Computed values

crystal	space group	case	method	remark	result
reactant complex of the gas-phase reaction Si(CH3)3(NHSi(CH3)3) + cyclo[OSiH2OSiH2] → Si(CH3)3(NHSiH2OSiH2OSi(CH3)3)	-	singlet; second reactant: a molecular model of a siloxane ring of two Si; surface modeled: silica	PBE0-D3(BJ)//ωB97X-D3(BJ)	not checked against measurements	enthalpy at 298 K relative to the separated reactants -27.7 kJ/mol
amorphous Si₂N₂O (1.7 NH₂/nm², 3.4 OH/nm², 3.4 NH/nm²)	-	reaction N-H* + PH2(tBu) → N-PH(tBu)* + H2 (PH2(tBu) = (tert-butyl)phosphine), lateral cell area: 1.18 nm²	r2SCAN+rVV10	this method missed its lab check on barriers; its edge-sharing tetrahedra may be unusually reactive; one patch of a glass that a learned potential made; the slab has a lower form	activation barrier (from the adsorbed state) 2.36 eV; transition-state energy (relative to the separated reactants) 1.83 eV
AlN	P6₃mc, #186	ordered alloy formed by replacing 1 out of every 2 Al atoms with Ga, hexagonal wurtzite, P3m1-symmetric AlGaN₂ cell with no net charge, containing pure Ga (0001) atomic layers	r2SCAN	-	mean lattice constant a (of the host's cell) 3.144 Å; mean lattice constant c (of the host's cell) 5.097 Å; volume change per Ga atom (from the pure host) 2.1 Å³
non-polar orthorhombic (Pbcn) HfO2 with Pb on 6.25% of the cation sites and compensating vacancies on 3.12% of the O sites	-	stress-free, one quasi-random Hf30Pb2O62 cell	r2SCAN+rVV10	not checked against measurements	shortest edge of the pseudocubic cell 4.947 Å; middle edge of the pseudocubic cell 5.200 Å; longest edge of the pseudocubic cell 5.648 Å
bare TiN(100) versus amorphous SiO2 with 4.1 OH per nm²	-	initial uptake of MoCl5 after the inhibitor 3-hexyne (100 Pa; a layer with a one-molecule gap in each cell wherever it stays), precursor at 10 Pa	transition-state theory on optB88-vdW//r2SCAN+rVV10 (no better than guessing on published processes)	r2SCAN+rVV10 missed its lab check on sticking probabilities; first steps on ideal surfaces, not a film's selectivity; one patch of a glass that a learned potential made; the slab has a lower form; this approach missed its lab check on selectivity; uptake on SiO2 may be too low; uptake on TiN(100) is rough	log10 of the uptake rate on TiN(100) over that on SiO2 (250 °C) 0.0; log10 of the uptake rate on TiN(100) over that on SiO2 (400 °C) 0.4; log10 of the uptake rate on TiN(100) over that on SiO2 (550 °C) 1.0
amorphous oxide with a metal composition of In:Ga:Zn = 1:1:2	-	O atom (neighbours Zn at 1.98 Å (which has 4 O), In at 2.12 Å (4 O), In at 2.12 Å (6 O), In at 2.35 Å (5 O); 3.92 Å from the defect) at interstitial H (charge -1; as H on metal; nearest metals In at 1.8 Å, In at 1.9 Å, Zn at 2.2 Å, Zn at 2.9 Å and Zn at 3.2 Å)	HSE06 ΔSCF on r2SCAN geometries	not checked against measurements; a learned potential made the glass; usually not the lowest form at this charge; includes a lasting rearrangement of the glass; without the cell's charged background, about 0.2 eV higher per unit of positive charge	core-level O 1s binding-energy shift (relative to its element's mean in the defect-free film) -0.13 eV
electron-impact dissociative attachment of C₂H₅Br gas forming CH₃CHBr and H⁻	-	parent molecule: bromoethane	PBE0-D3(BJ)//ωB97X-D3(BJ)	not checked against measurements	thermochemical threshold energy at 0 K 3.41 eV
a 5-atom Ru cluster on monolayer 1T-SnS2	-	unreacted with the surface	r2SCAN+rVV10	this method missed its lab check; a much lower form may have been missed; rests on an intact structure that is metastable against reacting with the surface; the flat form isn't level	energy of the heaped or upright form less the flat-lying form -1.76 eV